Simulation summary

Co substituting for Sn in Ruddlesden-Popper Ba2SnO4 (I4/mmm) (1 in 5) was studied in hybrid DFT (HSE06), where its theoretical gap between the highest occupied and lowest unoccupied levels equals 1.854 eV, its M_tot per cell equals 1 μB and its highest spin magnetic moment among all atomic sites equals 1.319 μB. ordered Hg0.6Zn0.4S (Cm) was studied in DFT-PBEsol, where its theoretical gap between the highest occupied and lowest unoccupied levels equals 0.000 eV. Ti2NbVO8 (Immm) was studied in hybrid DFT (HSE06), where its theoretical gap between the highest occupied and lowest unoccupied levels equals 2.097 eV and its highest spin magnetic moment among all atomic sites equals 1.620 μB. Within hybrid DFT (HSE06), the point defect Te(Sb) in In4AlP3Sb2 (I-4m2) (1 in 6) is found to have a theoretical gap between the highest occupied and lowest unoccupied levels of 0.000 eV. In2Ga2BAs5 (I-4m2) was studied in DFT (LDA), where its theoretical gap between the highest occupied and lowest unoccupied levels equals 0.000 eV. The point defect Te(Br) in KIBr2 (R-3m) (1 in 14) was studied in DD-r2SCANH, where its theoretical gap between the highest occupied and lowest unoccupied levels equals 2.354 eV, its M_tot per cell equals 1 μB and its highest spin magnetic moment among all atomic sites equals 0.585 μB. The neutral point defect V(O) (next to 2 Fe and 1 Sc) in ScBiFe2O6 (Amm2) (30-atom cell) was studied in DFT (LDA) (remark: not the ground state), where its theoretical gap between the highest occupied and lowest unoccupied levels equals 0.081 eV. Within rev-vdW-DF2, the neutral point defect Ni(Nb) (site 2 of 2) in Nb3Ni5Sb5 (C2) (26-atom cell) is found to have a theoretical gap between the highest occupied and lowest unoccupied levels of 0.000 eV. Within hybrid DFT (HSE06), the point defect As(Se) (next to 3 Cu and 1 Mn) in Cu6MnWSe8 (P-4m2) (1 in 16) is found to have a theoretical gap between the highest occupied and lowest unoccupied levels of 0.174 eV, a M_tot per cell of 5 μB and a highest spin magnetic moment among all atomic sites of 3.867 μB. Within DFT (LDA), Sb substituting for S (site 1 of 4) in Mg2Pb5S7 (C2/m) (1 in 21) is found to have a theoretical gap between the highest occupied and lowest unoccupied levels of 0.000 eV. Within DFT (r2SCAN), the point defect F(O) (6-fold site) in BaTi2Nb2O6 (Cmmm) (1 in 18) is found to have a theoretical gap between the highest occupied and lowest unoccupied levels of 0.000 eV. Within ωB97X, the point defect H(O) (5-fold site) in 6H-Ba4Ta2O9 (P6_3/m) (1 in 18) is found to have a theoretical gap between the highest occupied and lowest unoccupied levels of 5.593 eV, a M_tot per cell of 1 μB and a highest spin magnetic moment among all atomic sites of 0.274 μB. The point defect In(Sn) (next to 2 S and 4 Se) in Pb4Sn2S3Se3 (P1) (1 in 4) was studied in DFT-PBEsol, where its theoretical gap between the highest occupied and lowest unoccupied levels equals 0.000 eV. Within HSE06+D3(BJ), the point defect P(S) (site 2 of 2) in HfSn4S2Se8 (P3m1) (25% P) (remark: doubtful: the cells may differ in a second way, such as a distortion that only some of them made, so their differences needn't come from the stated change) is found to have a theoretical gap between the highest occupied and lowest unoccupied levels of 0.000 eV. Within hybrid DFT (HSE06), the point defect Au(Hg) in HgZn2S2Se (P3m1) (1 in 4) is found to have a theoretical gap between the highest occupied and lowest unoccupied levels of 0.000 eV. The point defect Se(Sb) (site 3 of 3) in Ga4AlAs2Sb3 (Cm) (1 in 9) was studied in DFT (LDA), where its theoretical gap between the highest occupied and lowest unoccupied levels equals 0.000 eV. Within BEEF-vdW, Ga6P2AsSb3 (P3m1) is found to have a theoretical gap between the highest occupied and lowest unoccupied levels of 0.000 eV. The point defect Cr(Mn) in stannite-type CuMn2InSe4 (I-42m) (1 in 8) was studied in hybrid DFT (HSE06), where its theoretical gap between the highest occupied and lowest unoccupied levels equals 1.658 eV, its M_tot per cell equals 1 μB and its highest spin magnetic moment among all atomic sites equals 4.521 μB. Within r2SCAN+rVV10, the point defect Li(Mo) in 2H-MoS2 (P6_3/mmc) (1 in 8) (remark: doubtful: the moment doesn't fit the electron count, so bands are partly filled on this k-mesh) is found to have a theoretical gap between the highest occupied and lowest unoccupied levels of 0.000 eV. Within hybrid DFT (HSE06), the point defect Sb(Bi) (6-fold site) in pilsenite (Bi4Te3) (R-3m) (25% Sb) (remark: doubtful: the k-points may have missed a band edge, or a crossing of bands) is found to have a theoretical gap between the highest occupied and lowest unoccupied levels of 0.068 eV. Within HSE06+D3(BJ), V3O7 (Pmmn) is found to have a theoretical gap between the highest occupied and lowest unoccupied levels of 1.886 eV and a highest spin magnetic moment among all atomic sites of 0.752 μB. A neutral F interstitial in Ge7S2Se3Te2 (Cm) (42-atom cell) was studied in hybrid DFT (HSE06), where its theoretical gap between the highest occupied and lowest unoccupied levels equals 0.000 eV. SrZnSbF (P4/nmm) was studied in r2SCAN+D3(BJ)-ATM, where its theoretical gap between the highest occupied and lowest unoccupied levels equals 0.176 eV. The point defect Hg(Ga) (site 4 of 5) in Ga5Al3As4Sb4 (Cm) (20% Hg) was studied in optB86b-vdW, where its theoretical gap between the highest occupied and lowest unoccupied levels equals 0.000 eV.